r²SCAN predicts that the Ga_Zr-Ga_Zr complex in monoclinic zirconia (charge -2) has a Bader charge of Zr (one atom 3.0 Å from the defect's centre) of 2.66 e, a Bader charge of O (one atom 3.1 Å from the defect's centre) of -1.31 e, a Bader charge of O (one atom 3.3 Å from the defect's centre) of -1.31 e, a Bader charge of O (one atom 3.8 Å from the defect's centre) of -1.36 e, a Bader charge of O (mean over 2 atoms 3.9 Å from the defect's centre) of -1.31 e and a Bader charge of Zr (one atom 3.9 Å from the defect's centre) of 2.65 e.